DFT results

formula & space group & system & theory & remark & ⁶⁹Ga A-tensor eigenvalue of least magnitude [MHz] & gallium-69 hyperfine parameter along the principal axis of second-strongest coupling [MHz] & largest-magnitude principal value of the ⁶⁹Ga hyperfine tensor [MHz] \\
\hline
GaN & - & manganese–sulfur complex (Mn$_{Ga}$–S$_{N}$), charge 0, spin 5/2, about Cs symmetry, nucleus: Ga with 4 N at 1.91 to 1.96 Å, 3.22 Å from the atom with the most spin, mean of 2 alike & HSE06 & the isotropic part lacks core polarization & 9.32 & 10.0 & 11.9 \\
GaAs & - & arsenic–vacancy complex (As$_{Ga}$–V$_{Ga}$), charge 0, spin 1/2, about C1 symmetry, nucleus: Ga with 4 As at 2.43 to 2.52 Å, 2.43 Å from the atom with the most spin & HSE06 & probably depends on the cell's size; the isotropic part lacks core polarization & -38.9 & -53.1 & -56.4 \\
beta-Ga2O3 & C2/m & Li on Ga's site next to interstitial Li, charge 0, spin 1/2, on the Ga site with 4 O at a mean 1.84 Å, about C1 symmetry, nucleus: Ga with 4 O at 1.82 to 1.86 Å, 3.31 Å from the atom with the most spin & HSE06 & a lower, rearranged state exists; the isotropic part lacks core polarization & -15.6 & -16.9 & -17.2 \\
GaP & - & mercury-on-gallium substitution (Hg$_{Ga}$), charge 0, spin 1/2, about Cs symmetry, nucleus: Ga with 4 P at 2.33 to 2.37 Å, 2.33 Å from the atom with the most spin & HSE06 & probably depends on the cell's size; sensitive to the k-mesh; the isotropic part lacks core polarization & -32.9 & -35.0 & -37.1 \\